Computed values

| Compound | Symmetry | Case | Method | Remark | E_form [eV atom⁻¹] | observed |
|---|---|---|---|---|---|---|
| Ag3RhSc2Mg2 | I4/mmm | - | OFR2 | doubtful: it includes the strain energy of another functional's geometry | -0.37 | - |
| PdNiRh8Ti6 | I4/mmm | - | PET-OMat-S (machine-learned potential) | - | -0.65 | - |
| Bi3Sn2Au4 | C2/m | - | r2SCAN+D3(BJ) | doubtful: it includes the strain energy of another functional's geometry | -0.01 | - |
| copper disulphide | R-3m | - | r2SCAN+D3(BJ)-ATM | - | -0.24 | - |
| Cd5Mg2S5Se2 | Cm | - | MACE-MPA-0 (machine-learned potential) | - | -0.85 | - |
| Sn2Ge3Te5 | Cm | - | DFT (r2SCAN) | doubtful: it includes the strain energy of another functional's geometry | -0.10 | - |
| PtTaSe5 | Cmcm | sheet, 1L nanosheet | HSE06+D3(BJ) | doubtful: it includes the strain energy of another functional's geometry | -0.44 | - |
| AgAuBaGe2 | I-4m2 | - | PET-MAD-S 1.6 (machine-learned potential) | - | -0.45 | - |
| bixbyite diindium trioxide | Ia-3 | - | SCAN+rVV10 | doubtful: it includes the strain energy of another functional's geometry | -1.91 | formation enthalpy = -930.9 kJ/mol (298 K) |
| Zn4CuIr3 | I4/mmm | - | PET-OMat-S (machine-learned potential) | - | -0.16 | - |
| Zr3RuRh2 | P-3m1 | - | hybrid DFT (HSE06) | doubtful: it includes the strain energy of another functional's geometry | -0.88 | - |
| CuPt2Ti | P4/mmm | - | DFT (LDA) | doubtful: it includes the strain energy of another functional's geometry | -0.69 | - |